DFT results

With rev-vdW-DF2, we obtain for IrO(CH$_{2}$CHCH$_{2}$)(a) → IrO(a) + CH$_{2}$CHCH$_{2}$(a) on the iridium (100) surface (remark: DFT didn't follow the whole path) a d$_{TS}$(Ir-C), breaking bond of 3.17 Å, a magnitude of the imaginary frequency at the transition state in the rigid-slab approximation of 173 cm-1, a q$_{Bader}$(ads) at the TS of -0.72 e and a change in forward activation energy on including zero-point energy of -0.04 eV.